DFT results

HSE06 predicts that AgAsO₂F₂ (space group Cmmm) has a computed minimum direct energy gap of 3.14 eV.